Calculated properties

At the DFT-r2SCAN level, AcFeTh2N5 [I4/mcm] shows an E_f of -1.3 eV atom⁻¹.

At the r2SCAN+rVV10 level, Na2ZrSnSe4 (sodium zirconium tin selenide) [P2/m] shows an E_f of -1.2 eV atom⁻¹.

According to DFT-r2SCAN, intermetallic CaNiZn11 [C2/m] has an E_f of -0.2 eV atom⁻¹.

At the r2SCAN+rVV10 level, Na2IrBr6 (sodium iridium bromide) [P-31m] shows an E_f of -0.9 eV atom⁻¹.